Calculations on an oxygen vacancy (V_O) in tetragonal rutile tin dioxide (ground-state configuration in each charge state) with HSE06 hybrid DFT (remark: the supercell may bias an open shell's anisotropy; not checked against measurements) yield a (+1/0) charge transition level above the VBM at -1.5% hydrostatic volume change of 2.446 eV, a (+1/0) charge transition level above the VBM at +1.5% hydrostatic volume change of 2.476 eV, a CTL (+1/0) referenced to the valence band edge, +2% in-plane biaxial strain on (001) of 2.389 eV, a CTL (+1/0) referenced to the valence band edge at -1% strain, uniaxial loading along [100] of 2.472 eV and a CTL (+1/0) referenced to the valence band edge at +1% strain, uniaxial loading along [100] of 2.466 eV.
Calculations on Mo on Ga's site in β-Ga2O3 (C2/m) (in its lowest form at each charge) with HSE06 hybrid DFT (remark: the supercell may bias an open shell's anisotropy; not checked against measurements) yield a (+2/+1) charge transition level above the VBM at -1.5% hydrostatic volume change of 2.073 eV, a (+2/+1) charge transition level above the VBM at +1.5% hydrostatic volume change of 2.063 eV, a CTL (+2/+1) referenced to the valence band edge, -2% in-plane biaxial strain on (001) of 2.101 eV, a CTL (+2/+1) referenced to the valence band edge, +2% in-plane biaxial strain on (001) of 1.944 eV, a CTL (+2/+1) referenced to the valence band edge at -1% strain, uniaxial loading along [100] of 2.092 eV and a CTL (+2/+1) referenced to the valence band edge at +1% strain, uniaxial loading along [100] of 2.040 eV.
With HSE06 hybrid DFT, we obtain for a substitutional fluorine impurity at the oxygen site complexed with an oxygen vacancy (F_O–V_O) in theta-alumina (ground-state configuration in each charge state) (remark: the supercell may bias an open shell's anisotropy; its two charges lie on unlike sites or axes; not checked against measurements) a (0/-1) charge transition level above the VBM at -1.5% hydrostatic volume change of 5.951 eV, a (0/-1) charge transition level above the VBM at +1.5% hydrostatic volume change of 5.885 eV, a CTL (0/-1) referenced to the valence band edge, -2% in-plane biaxial strain on (001) of 6.218 eV, a CTL (0/-1) referenced to the valence band edge at -1% strain, uniaxial loading along [100] of 5.921 eV and a CTL (0/-1) referenced to the valence band edge at +1% strain, uniaxial loading along [100] of 5.913 eV.
With HSE06 hybrid DFT, we obtain for the nitrogen interstitial (N_i) in silicon-I (ground-state configuration in each charge state) a (0/-1) charge transition level above the VBM at -1.5% hydrostatic volume change of 0.934 eV, a (0/-1) charge transition level above the VBM at +1.5% hydrostatic volume change of 0.827 eV, a thermodynamic transition level 0/-1 above the valence band edge for +2% biaxial strain on (001), in the most stable defect orientation of 0.799 eV, a thermodynamic transition level (0/-1) relative to the valence band maximum, uniaxial stress along [110] giving -1% strain, energetically preferred orientation of 0.924 eV and a thermodynamic transition level (0/-1) relative to the valence band maximum, uniaxial stress along [110] giving +1% strain, energetically preferred orientation of 0.805 eV.
With HSE06 hybrid DFT, we obtain for an oxygen vacancy (V_O) in wurtzite zinc oxide (ground-state configuration in each charge state) (remark: not checked against measurements) a (+2/0) charge transition level above the VBM at -1.5% hydrostatic volume change of 1.594 eV, a (+2/0) charge transition level above the VBM at +1.5% hydrostatic volume change of 1.896 eV, a CTL (+2/0) referenced to the valence band edge, -2% in-plane biaxial strain on (001) of 1.497 eV, a CTL (+2/0) referenced to the valence band edge, +2% in-plane biaxial strain on (001) of 2.013 eV, a CTL (+2/0) referenced to the valence band edge at -1% strain, uniaxial loading along [100] of 1.697 eV and a CTL (+2/0) referenced to the valence band edge at +1% strain, uniaxial loading along [100] of 1.770 eV.
With HSE06 hybrid DFT, we obtain for W on In's site next to a vacancy of Zn in InGaZnO4 (P2/m) (with its cations ordered, in its lowest form at each charge) (remark: the supercell may bias an open shell's anisotropy; not checked against measurements) a (+2/+1) charge transition level above the VBM at -1.5% hydrostatic volume change of 0.354 eV, a (+2/+1) charge transition level above the VBM at +1.5% hydrostatic volume change of 0.479 eV, a CTL (+2/+1) referenced to the valence band edge, -2% in-plane biaxial strain on (001) of 0.619 eV, a CTL (+2/+1) referenced to the valence band edge, +2% in-plane biaxial strain on (001) of 0.216 eV, a CTL (+2/+1) referenced to the valence band edge at -1% strain, uniaxial loading along [100] of 0.435 eV and a CTL (+2/+1) referenced to the valence band edge at +1% strain, uniaxial loading along [100] of 0.402 eV.
Calculations on a substitutional copper impurity at the aluminum site (Cu_Al) in rhombohedral lanthanum aluminate (R-3c) (ground-state configuration in each charge state) with HSE06 hybrid DFT (remark: rough, as the host's stress is far from linear; the supercell may bias an open shell's anisotropy; not checked against measurements) yield a (0/-1) charge transition level above the VBM at -1.5% hydrostatic volume change of 2.051 eV, a (0/-1) charge transition level above the VBM at +1.5% hydrostatic volume change of 1.863 eV, a CTL (0/-1) referenced to the valence band edge, +2% in-plane biaxial strain on (001) of 1.665 eV, a thermodynamic transition level (0/-1) relative to the valence band maximum, uniaxial stress along [100] giving -1% strain, energetically preferred orientation of 1.871 eV and a thermodynamic transition level (0/-1) relative to the valence band maximum, uniaxial stress along [100] giving +1% strain, energetically preferred orientation of 1.873 eV.
With HSE06 hybrid DFT, we obtain for a substitutional silver impurity at the silicon site (Ag_Si) in β-silicon nitride (P63/m) (ground-state configuration in each charge state) (remark: the supercell may bias an open shell's anisotropy; not checked against measurements) a (-1/-2) charge transition level above the VBM at -1.5% hydrostatic volume change of 1.948 eV, a (-1/-2) charge transition level above the VBM at +1.5% hydrostatic volume change of 1.859 eV, a CTL (-1/-2) referenced to the valence band edge, -2% in-plane biaxial strain on (001) of 2.086 eV, a CTL (-1/-2) referenced to the valence band edge, +2% in-plane biaxial strain on (001) of 1.723 eV, a thermodynamic transition level (-1/-2) relative to the valence band maximum, uniaxial stress along [100] giving -1% strain, energetically preferred orientation of 1.895 eV and a thermodynamic transition level (-1/-2) relative to the valence band maximum, uniaxial stress along [100] giving +1% strain, energetically preferred orientation of 1.843 eV.
With HSE06 hybrid DFT, we obtain for a substitutional fluorine impurity at the oxygen site complexed with the hydrogen interstitial (F_O–H_i) in cubic yttrium oxide (ground-state configuration in each charge state) (remark: the supercell may bias an open shell's anisotropy; not checked against measurements) a (0/-1) charge transition level above the VBM at -1.5% hydrostatic volume change of 5.406 eV, a (0/-1) charge transition level above the VBM at +1.5% hydrostatic volume change of 5.345 eV, a thermodynamic transition level 0/-1 above the valence band edge for -2% biaxial strain on (001), in the most stable defect orientation of 5.387 eV, a thermodynamic transition level 0/-1 above the valence band edge for +2% biaxial strain on (001), in the most stable defect orientation of 5.273 eV, a thermodynamic transition level (0/-1) relative to the valence band maximum, uniaxial stress along [110] giving -1% strain, energetically preferred orientation of 5.361 eV and a thermodynamic transition level (0/-1) relative to the valence band maximum, uniaxial stress along [110] giving +1% strain, energetically preferred orientation of 5.355 eV.
With HSE06 hybrid DFT, we obtain for a substitutional oxygen impurity at the nitrogen site complexed with a gallium vacancy (O_N–V_Ga) in wurtzite gallium nitride (ground-state configuration in each charge state) (remark: not checked against measurements) a (-1/-2) charge transition level above the VBM at -1.5% hydrostatic volume change of 1.887 eV, a (-1/-2) charge transition level above the VBM at +1.5% hydrostatic volume change of 1.869 eV, a CTL (-1/-2) referenced to the valence band edge, -2% in-plane biaxial strain on (001) of 1.871 eV, a CTL (-1/-2) referenced to the valence band edge, +2% in-plane biaxial strain on (001) of 1.742 eV, a thermodynamic transition level (-1/-2) relative to the valence band maximum, uniaxial stress along [100] giving -1% strain, energetically preferred orientation of 1.856 eV and a thermodynamic transition level (-1/-2) relative to the valence band maximum, uniaxial stress along [100] giving +1% strain, energetically preferred orientation of 1.854 eV.
With HSE06 hybrid DFT, we obtain for Nb on C's site in C (Fd-3m) (in its lowest form at each charge) a (0/-1) charge transition level above the VBM at -1.5% hydrostatic volume change of 3.702 eV, a (0/-1) charge transition level above the VBM at +1.5% hydrostatic volume change of 3.674 eV, a thermodynamic transition level 0/-1 above the valence band edge for -2% biaxial strain on (001), in the most stable defect orientation of 3.790 eV, a thermodynamic transition level 0/-1 above the valence band edge for +2% biaxial strain on (001), in the most stable defect orientation of 3.521 eV, a thermodynamic transition level (0/-1) relative to the valence band maximum, uniaxial stress along [110] giving -1% strain, energetically preferred orientation of 3.724 eV and a thermodynamic transition level (0/-1) relative to the valence band maximum, uniaxial stress along [110] giving +1% strain, energetically preferred orientation of 3.642 eV.
With HSE06 hybrid DFT, we obtain for a substitutional magnesium dopant (Mg_Ge) in diamond-cubic germanium (Fd-3m) (ground-state configuration in each charge state) a (-1/-2) charge transition level above the VBM at -1.5% hydrostatic volume change of 0.200 eV, a (-1/-2) charge transition level above the VBM at +1.5% hydrostatic volume change of 0.185 eV, a thermodynamic transition level -1/-2 above the valence band edge for -2% biaxial strain on (001), in the most stable defect orientation of 0.157 eV, a thermodynamic transition level -1/-2 above the valence band edge for +2% biaxial strain on (001), in the most stable defect orientation of 0.041 eV, a thermodynamic transition level (-1/-2) relative to the valence band maximum, uniaxial stress along [110] giving -1% strain, energetically preferred orientation of 0.163 eV and a thermodynamic transition level (-1/-2) relative to the valence band maximum, uniaxial stress along [110] giving +1% strain, energetically preferred orientation of 0.167 eV.